Computed values

ordered Cd0.6Hg0.4Se(11-20) surface (R3m), 4.3 Å thick film by HSE → electron affinity χ 3.72 eV